According to DFT-PBEsol, the (10-11) face of trigonal CaZn2As2 [P-3m1, no. 164] (d_slab = 9.7 Å) has an electron affinity of 3.9 eV.
As measured, ZrO2 (phase not stated) has an electron affinity of 2.4 eV. According to DFT-PBE, the (100) surface of ZrO2 [P42/nmc] (10.8 Å film) has an electron affinity of 2.3 eV.